DFT results

MgCdSnGeO₆ (R3); PBEsol; hole eff. mass (directional harmonic avg.) 2.344 m_0; formation energy referenced to the R3 phases of MgCdSn₂O₆ and MgCdGe₂O₆ 12.01 meV per atom
MgZnAl4O8 (F-43m); LDA (remark: doubtful); hole eff. mass (directional harmonic avg.) 1.168 m_0
P-gold monobromide, nanosheet, 1 layer; revTPSS (remark: doubtful); hole eff. mass (directional harmonic avg.) 0.521 m_0
scandium aluminum indium oxide ScAlIn₂O₆ (R3); PW91 (remark: doubtful); hole eff. mass (directional harmonic avg.) 2.559 m_0
In₂Ga₂P₂SbAs (Pm); r2SCAN; hole eff. mass (directional harmonic avg.) 0.124 m_0; highest Γ-point phonon frequency of the simulation cell 354.4 cm-1; formation energy referenced to the Pmc21 phases of InGaPSb and InGaPAs 12.89 meV per atom
Sn₂PtSSe₅ (Cm); r2SCAN; hole eff. mass (directional harmonic avg.) 0.416 m_0
GeSb₂SeTe₃ (R3m); r²SCAN+rVV10; hole eff. mass (directional harmonic avg.) 0.090 m_0
Al₅GaP₃As₃ (P31m); LDA; hole eff. mass (directional harmonic avg.) 0.296 m_0
Cs-Ag-Bi compound Cs₂AgBi (Cmcm); PBE; hole eff. mass (directional harmonic avg.) 1.514 m_0
Li₉Sb₂As (Cmcm); AM05; hole eff. mass (directional harmonic avg.) 0.446 m_0; formation energy referenced to the P63/mmc phases of Li₃Sb and Li₃As 7.971 meV per atom
Bi₄PO₄Cl (C2/m); PBE (remark: doubtful); hole eff. mass (directional harmonic avg.) 0.435 m_0
palladium thiophosphate (Pd₃P₂S₈) (P3̄m1), nanosheet, 3 layers; PBE+D3(BJ); hole eff. mass (directional harmonic avg.) 1.202 m_0
Mg₃P₂O₈ (R3̄m); PBE (remark: doubtful); hole eff. mass (directional harmonic avg.) 2.362 m_0
In₃GaTe₂Se₂ (Cm); r²SCAN+D4; hole eff. mass (directional harmonic avg.) 0.198 m_0
BiSbSeTe₂ (Cm); LAK; hole eff. mass (directional harmonic avg.) 0.075 m_0
SnSi₄C₅ (Cm); GFN1-xTB (tight binding) (remark: doubtful); hole eff. mass (directional harmonic avg.) 0.921 m_0